Calculated properties

amorphous InGaZnO4, O atom (neighbours Ga at 1.87 Å (which has 4 O), Zn at 1.97 Å (4 O), Zn at 2.04 Å (4 O), Zn at 2.16 Å (3 O); 2.62 Å from the defect) at an O vacancy holding two H (charge 0; as two H on metals; the missing O was bonded to 3 In and 1 Zn; nearest metals In at 1.8 Å, Zn at 2.0 Å, In at 2.2 Å, In at 2.6 Å and Ga at 3.5 Å) by r2SCAN ΔSCF (remark: not checked against measurements; a learned potential made the glass; includes a lasting rearrangement of the glass) -> ΔBE(O 1s) relative to the O mean in the defect-free film 0.58 eV
quartz (silica) in P3_221, tin–vacancy complex (Sn_Si–Va_O), charge +2, atom: O with 3 Si at 1.77 to 1.84 Å, 1.8 Å from the defect by HSE06 ΔSCF on r2SCAN geometries (remark: such values missed their lab check; an unsure alignment) -> ΔBE(O 1s) vs. defect-free bulk 3.44 eV